Simulation summary

tetragonal RhPtAg (No. 129), silver-site copper, 25% Cu by PBEsol -> density of states N(E) averaged over approximately E$_F$ ± 0.4 eV 0.948 states/eV per atom
Nb3GaC (Cmcm) by optPBE-vdW -> density of states N(E) averaged over approximately E$_F$ ± 0.4 eV 0.458 states/eV per atom
tetragonal YMo$_2$Si$_2$C (No. 123), neutral yttrium vacancy defect, 48-atom cell by r2SCAN -> density of states N(E) averaged over approximately E$_F$ ± 0.4 eV 0.474 states/eV per atom
rhombohedral LaYS$_2$ (No. 166) by HSE06 -> density of states N(E) averaged over approximately E$_F$ ± 0.4 eV 0.396 states/eV per atom